Calculated properties

r²SCAN molecular dynamics gives one impact of a neutral 50 eV Ar atom on pristine (100) facet of MgO (incident along the normal, on a line that passes 1.09 Å from O at the top and 1.11 Å from Mg at the top, slab at 0 K) (remark: the total energy wasn't well conserved; one trajectory, not a mean) a greatest recoil energy of any of the slab's Mg atoms of 12.73 eV and a greatest recoil energy of any of the slab's O atoms of 9.25 eV.